SevenNet-0 (machine-learned potential) run on Pt2Cu3Au3 (Pm), Pm order with 33% unlike pairs finished: formation energy from the elements = -0.03 eV/atom
hybrid DFT (HSE06) run on CaLaNi4As4 (P4/mmm) finished: formation energy from the elements = -0.85 eV/atom
PET-MAD-S 1.6 (machine-learned potential) run on Cu2ZnBr2I2 (P1) finished: formation energy from the elements = -0.64 eV/atom
SevenNet-l3i5 (machine-learned potential) run on rutile (TiO2) finished: formation energy from the elements = -3.02 eV/atom [observed: formation enthalpy = -945 kJ/mol (rutile, 298.15 K)]